First-principles data

β-Si3N4(0001) with 6.0 F and 6.0 NH per nm², recoil ejection of NH from the surface, kick 25° from the outward normal at a random open azimuth to the group NH as a whole, which has 2 N-Si bonds to the surface and whose N lies 1.32 Å below the highest atom, 1.50 nm² cell at 0 K, one trajectory after a recoil of 11.47 eV by r²SCAN molecular dynamics → restoring force on the NH group at t = 5.43 fs 7.87 eV/Å, restoring force on the NH group at t = 11.43 fs 4.54 eV/Å, restoring force on the NH group at t = 20.79 fs 1.89 eV/Å, restoring force on the NH group at t = 32.24 fs -0.47 eV/Å, restoring force on the NH group at t = 42.5 fs -0.30 eV/Å, restoring force on the NH group at t = 53.44 fs 0.00 eV/Å